Computed values

Task: estimate the r2SCAN+rVV10 result for an unsupported (011) nanosheet comprising 8 cationic layers of orthorhombic Pca21-Hf0.5Zr0.5O2 (polar axis c, Hf and Zr in alternate planes, with 1 × (O replaced by N on the positive face and H⁺ added on the negative face) per 37 Å² cell) (remark: not checked against measurements).
Answer: eff. coordination no., cation layer 1 from the positive-polarization side 5.3, eff. coordination no., cation layer 2 from the positive-polarization side 6.6, eff. coordination no., cation layer 3 from the positive-polarization side 6.8, eff. coordination no., cation layer 4 from the positive-polarization side 6.7, eff. coordination no., cation layer 5 from the positive-polarization side 6.7 and eff. coordination no., cation layer 6 from the positive-polarization side 6.7

Q: What does r2SCAN+rVV10 give for a slab model of the monoclinic ZrO2 (110) surface (P21/c, free-standing, 8 cation layers) (adsorbate density 5 H2O/39 Å² on each face) (remark: not checked against measurements)?
A: The ECoN in cation layer 1 from the surface (mean of both sides) is 6.6, the ECoN in cation layer 2 from the surface (mean of both sides) is 6.8, the ECoN in cation layer 3 from the surface (mean of both sides) is 6.7 and the ECoN in cation layer 4 from the surface (mean of both sides) is 6.7.